DFT results

BaCa₂O₃ (space group P2₁/m, no. 11) by r²SCAN => ρ 4.58 g cm⁻³, energy relative to competing phases 46 meV atom⁻¹, energy of cohesion 5.47 eV per atom
ZnPdScF7 (space group P1) by r²SCAN => ρ 4.12 g cm⁻³, energy relative to competing phases 92 meV atom⁻¹, energy of cohesion 4.39 eV per atom
Cu₃In (space group P6₃/mmc, no. 194), NM calculation by r²SCAN => ρ 9.17 g cm⁻³, energy of cohesion 3.53 eV per atom, DOS at EF 0.311 per eV per atom
Ag₂HfO₃ (space group R3c, no. 161) by r²SCAN => ρ 8.17 g cm⁻³, energy relative to competing phases 31 meV atom⁻¹, energy of cohesion 5.38 eV per atom
CaFeO₂ (space group I4₁/amd, no. 141) by r2SCAN+U => ρ 4.43 g cm⁻³, energy relative to competing phases 25 meV atom⁻¹
Gd₂MoO₅ (space group C2/m, no. 12) by r²SCAN => ρ 7.46 g cm⁻³, energy relative to competing phases 25 meV atom⁻¹
Co₃Fe₃Ga₂ (space group Amm2, no. 38) by r²SCAN => ρ 8.30 g cm⁻³, energy relative to competing phases 91 meV atom⁻¹, energy of cohesion 4.36 eV per atom, DOS at EF 0.49 per eV per atom
Co₂HfO₆Zn (space group C2/m, no. 12) by r2SCAN+U => ρ 6.25 g cm⁻³, energy relative to competing phases 295 meV atom⁻¹
Sb₃Sc₂Si₅ (space group Cm, no. 8) by r2SCAN+rVV10 => ρ 4.08 g cm⁻³, energy relative to competing phases 442 meV atom⁻¹, energy of cohesion 4.10 eV per atom, DOS at EF 0.39 per eV per atom
CuO₆SbTi₂ (space group Amm2, no. 38) by r2SCAN+rVV10 => ρ 5.45 g cm⁻³, energy relative to competing phases 156 meV atom⁻¹, energy of cohesion 5.73 eV per atom, DOS at EF 0.20 per eV per atom
B₂Mg₄Sn (space group P3̄m1, no. 164) by r²SCAN => ρ 3.31 g cm⁻³, energy relative to competing phases 130 meV atom⁻¹, energy of cohesion 3.27 eV per atom, DOS at EF 0.36 per eV per atom
As₂NiS₄ (space group P1̄, no. 2) by r2SCAN+rVV10 => ρ 3.61 g cm⁻³, energy relative to competing phases 61 meV atom⁻¹, energy of cohesion 3.56 eV per atom
AuPdPt₂ (space group R3̄m, no. 166) by r²SCAN => ρ 18.31 g cm⁻³, energy relative to competing phases 36 meV atom⁻¹, energy of cohesion 4.74 eV per atom, DOS at EF 1.21 per eV per atom
Al₄LaSi₃ (space group P3̄m1, no. 164) by r²SCAN => ρ 3.10 g cm⁻³, energy relative to competing phases 106 meV atom⁻¹, energy of cohesion 4.22 eV per atom, DOS at EF 0.21 per eV per atom
Si₂VW (space group Pmn2₁, no. 31) by r²SCAN => ρ 8.95 g cm⁻³, energy relative to competing phases 55 meV atom⁻¹, energy of cohesion 5.87 eV per atom, DOS at EF 0.29 per eV per atom
Ga₂NTi₂ (space group P3̄m1, no. 164) by r²SCAN => ρ 5.93 g cm⁻³, energy relative to competing phases 46 meV atom⁻¹, energy of cohesion 5.01 eV per atom, DOS at EF 0.34 per eV per atom